DFT results

Pb$_2$Ba$_3$Ge$_7$ in C2/m, #12 by r2SCAN → density 6.713 g/cc, mean NN distance 2.932 angstrom, a 11.95 angstrom, lattice parameter b 7.055 angstrom, lattice constant c 8.781 angstrom, cell angle beta (conventional cell) 116.9 °
SrTaNb2C6 in Cm by PBE → density 6.880 g/cc, mean NN distance 1.731 angstrom, a 6.917 angstrom, lattice parameter b 11.53 angstrom, lattice constant c 3.356 angstrom, cell angle beta (conventional cell) 108.3 °